PBEsol gives Hg1 S4 Te1 Zn4 (P1) a max. Γ phonon freq. (computed cell) of 317.7 cm⁻¹, an enthalpy of mixing ΔH_mix from the I-4 end members HgZn4S5 and HgZn4Te5 of 22.11 meV per atom and a m_h* (harmonic average over directions) of 0.288 m₀.
HSE06 predicts that iridium pernitride (P21/c) (remark: without LO-TO splitting) has a maximum zone-center phonon frequency (no LO-TO splitting) of 973 cm⁻¹.
PBEsol predicts that Al1 W1 (P4/nmm) (same cell size and shape as WSi) has a frequency of the lowest Γ-point optical mode (negative values denote imaginary frequencies) of 178.4 cm⁻¹.
vdW-DF3-opt1 gives Al1 Ga1 La1 (P-6m2) a formation enthalpy of -0.6 eV/atom.